First-principles data

Within DFT (PBEsol), MgCrF$_5$ (space group No. 15) (on the lattice of MnCrF5) is found to have a largest on-site spin moment of 2.803 μ_B.
TiV$_2$NbO$_8$ (space group No. 10) (at 5 GPa) was studied in HSE06 hybrid DFT, where its largest on-site spin moment equals 1.404 μ_B.
CoAlNO (space group No. 26) was studied in r2SCAN meta-GGA (remark: not the ground state), where its largest on-site spin moment equals 2.587 μ_B.
Within HSE06 hybrid DFT, Cu$_2$FeAlO$_4$ (space group No. 164) (+1% biaxial strain in the (10-10) plane) is found to have a largest on-site spin moment of 1.028 μ_B.
Within rVV10, Na$_2$OsCl$_6$ (space group No. 148) (-1% biaxial strain in the (0001) plane) is found to have a largest on-site spin moment of 1.268 μ_B, a strain energy of 0.664 meV per atom and an average in-plane stress (σ$_{xx}$ + σ$_{yy}$)/2 (tensile > 0) of -0.465 GPa.
BaCrPO6 (space group P312) was studied in HSE06 hybrid DFT, where its largest on-site spin moment equals 1.245 μ_B.
Within HSE06 hybrid DFT, Cd3MnS3Se (space group Amm2) (+1% biaxial strain in the (001) plane) is found to have a largest on-site spin moment of 4.482 μ_B.
Within HSE06 hybrid DFT, ZrMo$_2$CrN$_4$ (space group No. 156) is found to have a largest on-site spin moment of 2.774 μ_B.
Within PBEsol+SOC, LaGdGeN$_2$O$_2$ (space group No. 156) is found to have a largest on-site spin moment of 6.736 μ_B and a magnitude of the largest atomic orbital magnetic moment of 0.015 μ_B.
Sr$_2$Cr$_2$O$_5$ (space group No. 47) was studied in sX-LDA, where its largest on-site spin moment equals 3.195 μ_B.
AgTlCoCl$_4$ (space group No. 82) (spins parallel) was studied in PBEsol+U, where its largest on-site spin moment equals 2.540 μ_B.
VSb$_3$Te$_8$ (space group No. 166) was studied in HSE06+D3(BJ), where its largest on-site spin moment equals 2.098 μ_B.